Simulation summary

compound  space group  functional  result
monoclinic K3AcSc2Te6  C2/m, no. 12  r2SCAN+rVV10  Bader volume averaged over K sites 22.6 Å^3; Bader volume averaged over Sc sites 12.4 Å^3; Bader volume averaged over Ac sites 26.9 Å^3; Bader volume averaged over Te sites 50.1 Å^3
tetragonal BaPt2In2  I4/mmm, no. 139  r²SCAN  Bader volume averaged over Ba sites 25.6 Å^3; Bader volume averaged over Pt sites 27.7 Å^3; Bader volume averaged over In sites 20.2 Å^3
monoclinic Ti2Rh2BiSb  Pm, no. 6  r²SCAN  Bader volume averaged over Ti sites 11.4 Å^3; Bader volume averaged over Rh sites 21.9 Å^3; Bader volume averaged over Bi sites 26.2 Å^3; Bader volume averaged over Sb sites 24.4 Å^3
monoclinic TiSnS3  P2_1/m, no. 11  r2SCAN+rVV10  Bader volume averaged over Ti sites 9.2 Å^3; Bader volume averaged over Sn sites 20.2 Å^3; Bader volume averaged over S sites 25.9 Å^3
monoclinic NaNi2P3O10  P2_1/m, no. 11  r2SCAN+U  Bader volume averaged over Na sites 8.4 Å^3; Bader volume averaged over Ni sites 8.9 Å^3; Bader volume averaged over P sites 2.8 Å^3; Bader volume averaged over O sites 14.0 Å^3
orthorhombic KPaSe4  Cmme, no. 67  r2SCAN+rVV10  Bader volume averaged over K sites 22.5 Å^3; Bader volume averaged over Pa sites 19.5 Å^3; Bader volume averaged over Se sites 31.4 Å^3
orthorhombic CaY2Se4  Imma, no. 74  r2SCAN+rVV10  Bader volume averaged over Ca sites 13.8 Å^3; Bader volume averaged over Y sites 15.0 Å^3; Bader volume averaged over Se sites 37.7 Å^3
tetragonal ordered Mg2.5Zn0.5Rh2  P4/mmm, no. 123  r²SCAN  Bader volume averaged over Mg sites 5.3 Å^3; Bader volume averaged over Rh sites 25.3 Å^3; Bader volume averaged over Zn sites 23.7 Å^3
rhombohedral FrRb2Ag3As2  R-3m, no. 166  r2SCAN+rVV10  Bader volume averaged over Fr sites 41.7 Å^3; Bader volume averaged over Rb sites 27.1 Å^3; Bader volume averaged over Ag sites 25.7 Å^3; Bader volume averaged over As sites 34.3 Å^3
triclinic C13H18BrNO2  P-1, no. 2  r2SCAN+rVV10  Bader volume averaged over C sites 9.6 Å^3; Bader volume averaged over H sites 5.8 Å^3; Bader volume averaged over O sites 17.4 Å^3; Bader volume averaged over N sites 13.3 Å^3; Bader volume averaged over Br sites 37.0 Å^3
hexagonal ZrNiAs  P6_3/mmc, no. 194  r²SCAN  Bader volume averaged over Zr sites 14.2 Å^3; Bader volume averaged over Ni sites 14.2 Å^3; Bader volume averaged over As sites 19.5 Å^3
Y5Pt2  C2/c  r²SCAN  Bader volume averaged over Y sites 21.4 Å^3; Bader volume averaged over Pt sites 42.0 Å^3
tetragonal FrK2PdF5  P4/mbm, no. 127  r²SCAN  Bader volume averaged over Fr sites 36.5 Å^3; Bader volume averaged over K sites 18.7 Å^3; Bader volume averaged over Pd sites 19.1 Å^3; Bader volume averaged over F sites 15.4 Å^3
tetragonal HfPd5Zn  P4/mmm, no. 123  r²SCAN  Bader volume averaged over Hf sites 12.4 Å^3; Bader volume averaged over Pd sites 17.7 Å^3; Bader volume averaged over Zn sites 11.5 Å^3
monoclinic TlLa2NiO6  P2_1/c, no. 14  r2SCAN+U  Bader volume averaged over Tl sites 14.7 Å^3; Bader volume averaged over La sites 18.1 Å^3; Bader volume averaged over Ni sites 7.8 Å^3; Bader volume averaged over O sites 12.6 Å^3
TbNiSn  Pnma  r²SCAN  Bader volume averaged over Tb sites 17.6 Å^3; Bader volume averaged over Ni sites 18.2 Å^3; Bader volume averaged over Sn sites 25.1 Å^3
Y2CuSi3  Fmmm  r²SCAN  Bader volume averaged over Y sites 15.6 Å^3; Bader volume averaged over Cu sites 17.6 Å^3; Bader volume averaged over Si sites 21.0 Å^3
triclinic C18H12MnN2O4  P-1, no. 2  r2SCAN+rVV10  Bader volume averaged over N sites 13.9 Å^3; Bader volume averaged over H sites 6.3 Å^3; Bader volume averaged over Mn sites 10.6 Å^3; Bader volume averaged over C sites 10.3 Å^3; Bader volume averaged over O sites 16.5 Å^3
monoclinic Li2AgReCl8  P2/m, no. 10  r2SCAN+rVV10  Bader volume averaged over Li sites 3.7 Å^3; Bader volume averaged over Ag sites 17.6 Å^3; Bader volume averaged over Re sites 13.0 Å^3; Bader volume averaged over Cl sites 27.8 Å^3
monoclinic LiAcO(TeO3)  P2_1/m, no. 11  r²SCAN  Bader volume averaged over Li sites 3.2 Å^3; Bader volume averaged over Ac sites 21.8 Å^3; Bader volume averaged over Te sites 18.2 Å^3; Bader volume averaged over O sites 16.2 Å^3
triclinic C8H20Br2CoO6  P-1, no. 2  r2SCAN+rVV10  Bader volume averaged over Co sites 9.9 Å^3; Bader volume averaged over H sites 5.5 Å^3; Bader volume averaged over C sites 7.6 Å^3; Bader volume averaged over O sites 13.6 Å^3; Bader volume averaged over Br sites 36.2 Å^3
monoclinic RbGeSbS4  P2_1/c, no. 14  r2SCAN+rVV10  Bader volume averaged over Rb sites 28.9 Å^3; Bader volume averaged over Ge sites 12.6 Å^3; Bader volume averaged over Sb sites 22.9 Å^3; Bader volume averaged over S sites 31.9 Å^3
BaSrZnWO6  F-43m  r²SCAN  Bader volume averaged over Ba sites 20.6 Å^3; Bader volume averaged over Sr sites 16.6 Å^3; Bader volume averaged over Zn sites 8.4 Å^3; Bader volume averaged over W sites 8.4 Å^3; Bader volume averaged over O sites 12.6 Å^3
orthorhombic CsSnPS4  Pnma, no. 62  r2SCAN+rVV10  Bader volume averaged over Cs sites 37.5 Å^3; Bader volume averaged over Sn sites 22.7 Å^3; Bader volume averaged over P sites 9.7 Å^3; Bader volume averaged over S sites 29.8 Å^3
monoclinic CuPdCl4  C2/m, no. 12  r2SCAN+U+rVV10  Bader volume averaged over Cu sites 13.6 Å^3; Bader volume averaged over Pd sites 19.3 Å^3; Bader volume averaged over Cl sites 27.6 Å^3
trigonal Mn2PtO6  P321, no. 150  r2SCAN+U  Bader volume averaged over Mn sites 6.8 Å^3; Bader volume averaged over Pt sites 11.7 Å^3; Bader volume averaged over O sites 10.3 Å^3
tetragonal Pd5SbSe  P4/mmm, no. 123  r²SCAN  Bader volume averaged over Pd sites 16.7 Å^3; Bader volume averaged over Sb sites 17.7 Å^3; Bader volume averaged over Se sites 16.8 Å^3
Ca3AgO4  Cmmm  r²SCAN  Bader volume averaged over Ag sites 16.4 Å^3; Bader volume averaged over Ca sites 11.4 Å^3; Bader volume averaged over O sites 14.4 Å^3
monoclinic MnAu3Zn4  C2/m, no. 12  r²SCAN  Bader volume averaged over Mn sites 12.7 Å^3; Bader volume averaged over Au sites 19.5 Å^3; Bader volume averaged over Zn sites 13.4 Å^3
Mg3Cu4Al7  C2/m  r²SCAN  Bader volume averaged over Mg sites 6.5 Å^3; Bader volume averaged over Cu sites 27.8 Å^3; Bader volume averaged over Al sites 13.5 Å^3
monoclinic Ti5TaNb2  Cm, no. 8  r²SCAN  Bader volume averaged over Ti sites 13.3 Å^3; Bader volume averaged over Ta sites 26.4 Å^3; Bader volume averaged over Nb sites 23.5 Å^3
orthorhombic ScMg2Al  Pmmm, no. 47  r²SCAN  Bader volume averaged over Sc sites 14.5 Å^3; Bader volume averaged over Mg sites 13.1 Å^3; Bader volume averaged over Al sites 41.4 Å^3